First-principles data

crystal  case  theory  remark  result
borophosphosilicate glass with three B and two P to 14 Si (modelled as Si28B6P4O75)  reaction P-O + H2O → P-OH + H-O of one molecule with one P-O bond, at one 1.57 Å bond picked as typical, with the attacked P bonded to 4 O, and the leaving O to 1 P and 1 Si at an angle of 127° to the bond, at the transition state  r2SCAN+rVV10  the glass is a bond-switching model; other bonds change too; the highest of 3 saddles; the H passes by way of another atom; a higher saddle may lie on the way  P–O distance (attacked atom to leaving atom) 2.26 Å; d(P–O) between the attacked atom and the O from the molecule 1.60 Å; r(O_mol···H_transferred) 3.23 Å; distance of the transferred hydrogen atom from the leaving oxygen atom 1.71 Å
phosphosilicate glass with one P to eight Si (modelled as Si32P4O74)  reaction P-O + NH3 → P-NH2 + H-O of one molecule with one P-O bond, at one 1.59 Å bond picked for a low transition state, with the attacked P bonded to 4 O, and the leaving O to 2 P at an angle of 132° to the bond, with the molecule beside it, before it reacts  r2SCAN+rVV10  the glass is a bond-switching model  P–O distance (attacked atom to leaving atom) 1.59 Å; d(P–N) between the attacked atom and the N from the molecule 3.79 Å; r(N_mol···H_transferred) 1.02 Å; distance of the transferred hydrogen atom from the leaving oxygen atom 3.35 Å